First-principles data

B11 TiAu in P4/nmm was studied in PET-OMat-S (machine-learned potential), where its frequency of the lowest Γ-point optical mode (negative values denote imaginary frequencies) equals 94.85 cm⁻¹.